Within RPBE//r²SCAN+rVV10, the reaction SiH2(g) + H* → SiH3* (insertion in a surface bond) at a surface N atom on GaN(000-1) with adsorbed H (θ_H = 0.75 ML, cell area 1.05 nm²) (remark: not checked against measurements; a structure isn't fully relaxed) is found to have a transition-state energy relative to the separated reactants of 0.74 eV.
Within r²SCAN ΔSCF on r²SCAN+rVV10 geometries, a surface O atom (bonded to H and Si, and to In of the adsorbate; donating an H bond to O; level with the adsorbate-free surface's top heavy atom) beside the adsorbed product of the step O-H* + InMe3 → O-InMe2* + CH4 on α-quartz SiO2(10-10) with 7.6 vicinal silanols per nm² (0.76 nm⁻² coverage) (remark: its lab check passed, but had no case like this; the product may have lower forms) is found to have an O 1s core ionization energy (relative to the vacuum level of the surface with no adsorbate, calibrated using one experimental peak) of 538.73 eV, an O 1s binding energy shift relative to the substrate peak of 0.61 eV, an O 1s CLS in the initial-state approximation, relative to the substrate peak of 0.55 eV and a relaxation contribution to the O 1s chemical shift with respect to the substrate peak of 0.06 eV.
Within RPBE//rev-vdW-DF2, Ru(CH2CHCHCH2)(PhEt) adsorbed on Ru(10-15) precovered with 5.9 NH per nm² (1.69 nm² cell, PhEt: ethylbenzene) (remark: the same calculation in rev-vdW-DF2 missed its lab check on clean surfaces; the layer rearranges into a higher form than its reference, and a lower one may exist; the search may have missed a lower arrangement of the layer) is found to have an adsorption energy (negative values indicate binding) of 0.21 eV and a change in adsorption energy relative to the clean surface (positive = weaker binding) of 1.97 eV.
Within optB88-vdW on rev-vdW-DF2 geometries, an ordered monolayer of the carboxylic acid C7HF5O2 (R-COOH → RCOO* + ½ H2, R = pentafluorophenyl) on adsorbate-free RuAl(110) (areal density 3.99 nm⁻², 2-molecule supercell) (remark: this kind of calculation missed its lab check; r2SCAN+rVV10's magnetism here may be an artefact; such changes were mostly too negative; noisy by about 0.05 eV) is found to have a work function change upon coating of 0.22 eV.
Within r²SCAN ΔSCF on r²SCAN+rVV10 geometries, a surface O atom (bonded to H and 2 Al, and to Ru of the adsorbate; donating 2 H bonds to O; level with the adsorbate-free surface's top heavy atom; one of 2 alike) beside the adsorbed product of the step O-H* + RuCp2 → O-Ru(C5H5)* + CpH on hydroxylated α-Al2O3(0001) termination with 15.3 μ-OH/nm² (0.73 nm⁻² coverage) (remark: its lab check passed, but had no case like this; the product may have lower forms) is found to have an O 1s binding energy shift relative to the substrate peak of 1.62 eV and an O 1s CLS in the initial-state approximation, relative to the substrate peak of 1.30 eV.
Within PBEsol on r²SCAN geometries, platinum interstitial migration in hexagonal HfB2 (space group P6/mmm) (remark: not checked against measurements; may not be converged with the cell's size) is found to have a formation energy of the highest transition state for Pt migration, referenced to bulk Pt of 12.78 eV.
CH3C(O)2CHC(CH)O* dissociation to CH3C(O)2CHC(C)O* + H* at the (100) surface of rhodium was studied in rev-vdW-DF2, where its d(C–H) at the transition state for the bond being cleaved equals 1.53 angstrom, its transition-state imaginary-mode wavenumber with immobile slab atoms, sign dropped equals 734 cm-1, its net Bader charge of the adsorbate at the transition state equals -1.42 e and its ZPVE correction to the forward barrier height equals -0.14 eV.
Cd-doped wurtzite ZnO with Cd on 25% of cation sites ((0001) film with εxx = εyy = +2% in the film plane, one Zn36Cd12O48 SQS supercell, all dipoles reversed together via the layered hexagonal structure) was studied in LDA (remark: the same calculation in r2SCAN+rVV10 missed its lab check; real films switch at far lower fields), where its intrinsic coercive field for forward switching, from the steepest slope of the energy path equals 19.3 MV/cm and its backward-switching intrinsic Ec, from the steepest gradient of the energy–polarization path equals 19.4 MV/cm.